ClV⁺ in strained 3C-SiC (3 back Sn atoms, ε = (+0.4, −2, −2)%) was studied in PBE spin-spin tensor, where its D value equals 1406 MHz and its zero-field splitting parameter E equals 106 MHz.
VV⁰ in 3C-SiC with side Sn+C+C at (+0.8, −0.6, 0)% strain was studied in PBE (216 sites), where its D value equals 751.5 MHz, its a<sub>iso</sub>(¹³C) at C1 equals 75.4 MHz and its dipolar hf parameter b (¹³C, C1) equals 9.61 MHz.